Simulation summary

Crystal	Symmetry	System	Method	Remark	Result
tetragonal In₂TeSe₄	No. 87	vacancy on the selenium sublattice	r2SCAN+rVV10 with HSE06 band edges	further charges may be stable	transition level ε(2+/0) measured from the VBM 0.52 eV; transition level ε(2+/0) measured down from the CBM 1.53 eV; transition level ε(0/2-) measured from the VBM 1.71 eV; transition level ε(0/2-) measured down from the CBM 0.34 eV
ordered zincblende InGaAs₂	-	migration of the antimony interstitial, singly positive	RPA+ on r2SCAN's orbitals	The search reached its limit of time before it had tried every likely hop, so a lower path is likelier than usual	[1 0 0] migration barrier 0.95 eV
MgGeTe2	R-3m	self-trapped hole	r2SCAN+rVV10	no self-trapped carrier was found	energy gain of the trapped state over the delocalized state 0.00 eV
black P	Cmce	(011) surface, ending in P over P	r2SCAN+rVV10	-	surface energy σ 0.5 J/m²
tetragonal AgCuHgSiS₄	No. 82	vacancy on the silver sublattice, in the growth limit that most favours this defect	r2SCAN with HSE06 band edges	-	E_form (E_F at midgap) 0.39 eV
monoclinic Na(CH₄ON₂)Cl·H₂O(201̄) surface	No. 5	H termination above HCl, from the bulk band edges	r2SCAN+rVV10	-	electron affinity 1.5 eV
Cs2Na3TlO4	P21/c	(100) surface, ending in Na over Na and 2 Cs	r2SCAN meta-GGA	-	surface energy σ 0.3 J/m²
monoclinic Ca₃Ru₂O₇(010) surface	No. 13	2 O termination above 2 O and 2 Ca	r2SCAN meta-GGA	-	local magnetic moment of the topmost Ru atoms 1.08 Bohr magnetons
orthorhombic Zn₇P₁₀	No. 43	silicon atom occupying a phosphorus lattice site, Wyckoff 16b, (x, y, z) = (0.05, 0.37, 0.6)	DD-RSH-CAM	-	transition level ε(+/0) measured from the VBM 0.38 eV; transition level ε(+/0) measured down from the CBM 1.69 eV; transition level ε(0/-) measured from the VBM 0.47 eV; transition level ε(0/-) measured down from the CBM 1.60 eV
monoclinic SiS₂	No. 14	-	r2SCAN+rVV10 with HSE06 band edges	-	n-type doping limit below the CBM -0.39 eV
monoclinic TiGeO₄	No. 14	germanium self-interstitial	r2SCAN with HSE06 band edges	further charges may be stable	unpaired-electron count n_unp at a net charge of +4 0.00; unpaired-electron count n_unp at a net charge of +3 1; unpaired-electron count n_unp at a net charge of +2 0.00
tetragonal Ba₄Pd	No. 139	-	r2SCAN+rVV10	-	exfoliation energy per unit area 56.5 meV/Å^2; E_exfoliation 459 meV atom⁻¹; N(E_F) of the monolayer 1.20 per eV per atom; monolayer WF 2.35 eV; monolayer thickness excluding van der Waals radii 6.32 Å
high-pressure monoclinic NbS₃(100) surface	-	S termination above S, Nb, 2 S and S	r2SCAN+rVV10	-	E_vac − E_F 6.2 eV
rhombohedral Bi₂Se₂S	No. 160	-	HSE06 hybrid DFT	-	calculated band gap energy E_g of the free-standing monolayer 1.58 eV
orthorhombic TmNiB₄(211) surface	No. 55	TmNiB₄ termination above TmNiB₄	r2SCAN meta-GGA	-	change in distance of the outermost Tm atoms from the slab midplane on relaxation 0.01 Å; change in distance of the outermost Ni atoms from the slab midplane on relaxation -0.20 Å
m-ZrO₂	-	scandium atom occupying a zirconium lattice site complexed with fluorine in an interstitial position	r2SCAN meta-GGA	Sc_Zr–F_i can rearrange into a lower defect; F_i can rearrange into a lower defect	complex binding energy for Sc_Zr⁻ + Fᵢ⁻ ⇌ (Sc_Zr–Fᵢ)²⁻ (positive means attraction) -0.08 eV